compound, symmetry, case, functional, remark, result
Ge, Fd-3m, "full 60° dislocation, Burgers vector 1/2⟨110⟩, line along ⟨110⟩, glide plane (111), core structure: shuffle set, reconstructed, split or spread over 6 Å, dipole array with cores 18 Å apart", HSE06 on r2SCAN geometries, "the same calculation in r2SCAN missed its lab check; the cell has little or no gap, so it may not be converged; a split core, whose energy depends on the cell; depends a little on where the elastic correction puts the line; an electronic state is unsure; the structures' cores lie at unlike spacings", relative core energy ΔE_core (vs the r2SCAN ground-state core) 0.066 eV/Å
cubic diamond (C), -, "Hf_C, neutral, 1e20 defects/cm³", PBEsol (partly with r2SCAN force constants) + T-matrix and Boltzmann transport, "the same calculation in r2SCAN missed its lab check; from a small supercell, whose images affect the defect strongly", average rate of phonon scattering by defects at 4 THz from bond-stiffness changes alone 0.47 ns⁻¹; average rate of phonon scattering by defects at 6 THz from bond-stiffness changes alone 2.5 ns⁻¹; average rate of phonon scattering by defects at 8 THz from bond-stiffness changes alone 8.7 ns⁻¹; average rate of phonon scattering by defects at 12 THz from bond-stiffness changes alone 130 ns⁻¹; average rate of phonon scattering by defects at 16 THz from bond-stiffness changes alone 190 ns⁻¹; average rate of phonon scattering by defects at 24 THz from bond-stiffness changes alone 130 ns⁻¹